We ran PBEsol on rescaled r2SCAN geometries on a free-standing (101) slab, 1.83 nm thick, of titanium trialuminide (Al3Ti) in I4/mmm (Al3Ti-type (D022), 21 atomic planes, Al termination on both sides, truncated 0.87 Å above the next Al layer, 300 K, transport direction [1-1-1]) (remark: not checked against measurements) and found that its ballistic conductance per width G/W at -0.2 eV relative to the Fermi level is 11.7 G₀/nm, its ballistic conductance per width G/W at -0.1 eV relative to the Fermi level is 10.8 G₀/nm, its ballistic conductance per width G/W at +0.1 eV relative to the Fermi level is 8.28 G₀/nm and its ballistic conductance per width G/W at +0.2 eV relative to the Fermi level is 7.07 G₀/nm.